Crystal & Space group & Method & Remark & Result \\
\hline
orthorhombic Mn$_3$HgS$_4$ & Pmm2 & DFT-HSE06 & not the ground state & largest spin moment on one atom 4.534 μB \\
monoclinic BaVAs$_2$O$_8$ & C2/m & DFT-HSE06 & - & computed band gap 2.8 eV \\